First-principles data

## Ru2PtNi (P-6m2)
DFT-LDA results
mean magnitude of the group velocity on the Fermi surface: 3.211 10⁵ m/s

## beta1-trinickel silicide, uniaxial strain ε = -2.4% along [110]
DFT-LDA results
mean magnitude of the group velocity on the Fermi surface: 1.741 10⁵ m/s

## Ru$_{3}$Mo (P4/mmm), at the lattice parameters of W$_{3}$Mo
r²SCAN results
remark: doubtful
mean magnitude of the group velocity on the Fermi surface: 4.634 10⁵ m/s

## AgCuAl$_{2}$ (P3m1)
r2SCAN+SOC results
mean magnitude of the group velocity on the Fermi surface: 8.707 10⁵ m/s